* Ni3Sn4 in C2/m, averaged over orientations, single crystal with fully diffuse surfaces: RPBE + a Boltzmann size-effect model (remark: not checked against measurements; its bulk resistivity comes from a calculation that missed its lab check) line resistivity at 295 K (5 nm CD, aspect ratio 1) 52.4 μΩ cm, line resistivity at 295 K (10 nm CD, aspect ratio 1) 34.9 μΩ cm, line resistivity at 295 K (20 nm CD, aspect ratio 1) 26.1 μΩ cm, line resistivity at 295 K (50 nm CD, aspect ratio 1) 21.0 μΩ cm
* LaCu2Si2 in I4/mmm, (111) top surface, current along [1-10], single crystal with fully diffuse surfaces: r2SCAN + a Boltzmann size-effect model (remark: not checked against measurements; its bulk resistivity comes from a calculation that missed its lab check) line resistivity at 295 K (5 nm CD, aspect ratio 1) 37.8 μΩ cm, line resistivity at 295 K (10 nm CD, aspect ratio 1) 25.5 μΩ cm, line resistivity at 295 K (20 nm CD, aspect ratio 1) 19.2 μΩ cm
* Nb5B6 (niobium boride) in Cmmm, orientation-averaged, single crystal, totally diffuse boundaries (p = 0), setting with a < b: RPBE + a Boltzmann size-effect model (remark: not checked against measurements; its bulk resistivity comes from a calculation that missed its lab check) line resistivity at 295 K (5 nm CD, aspect ratio 1) 38.2 μΩ cm, line resistivity at 295 K (10 nm CD, aspect ratio 1) 25.3 μΩ cm, line resistivity at 295 K (20 nm CD, aspect ratio 1) 18.8 μΩ cm, line resistivity at 295 K (50 nm CD, aspect ratio 1) 15.1 μΩ cm
* Pd2In intermetallic in Pnma, J ∥ [010] on (100), single crystal, Fuchs-Sondheimer-type diffuse surfaces with p = 0: r2SCAN + a Boltzmann size-effect model (remark: not checked against measurements; its bulk resistivity comes from a calculation that missed its lab check) line resistivity at 295 K (5 nm CD, aspect ratio 1) 28.3 μΩ cm, line resistivity at 295 K (10 nm CD, aspect ratio 1) 19.1 μΩ cm, line resistivity at 295 K (20 nm CD, aspect ratio 1) 14.4 μΩ cm
* CaAu2 intermetallic in Imma, J ∥ [100] on (011), single crystal, Fuchs-Sondheimer-type diffuse surfaces with p = 0: r2SCAN + a Boltzmann size-effect model (remark: not checked against measurements; its bulk resistivity comes from a calculation that missed its lab check) line resistivity at 295 K (5 nm CD, aspect ratio 1) 28.6 μΩ cm, line resistivity at 295 K (10 nm CD, aspect ratio 1) 19.3 μΩ cm, line resistivity at 295 K (20 nm CD, aspect ratio 1) 14.5 μΩ cm
* monoclinic CoGe in C2/m, (001) top surface, current along [010], single crystal with fully diffuse surfaces: r2SCAN + a Boltzmann size-effect model (remark: not checked against measurements; its bulk resistivity comes from a calculation that missed its lab check) line resistivity at 295 K (5 nm CD, aspect ratio 1) 10.9 μΩ cm, line resistivity at 295 K (10 nm CD, aspect ratio 1) 8.49 μΩ cm, line resistivity at 295 K (20 nm CD, aspect ratio 1) 7.28 μΩ cm
* Pd3Be intermetallic in Cmcm, single-crystalline, specularity parameter p = 0, average over crystal orientations: r2SCAN + a Boltzmann size-effect model (remark: not checked against measurements; its bulk resistivity comes from a calculation that missed its lab check) line resistivity at 295 K (5 nm CD, aspect ratio 1) 30.4 μΩ cm, line resistivity at 295 K (10 nm CD, aspect ratio 1) 18.1 μΩ cm, line resistivity at 295 K (20 nm CD, aspect ratio 1) 11.8 μΩ cm, line resistivity at 295 K (50 nm CD, aspect ratio 1) 7.97 μΩ cm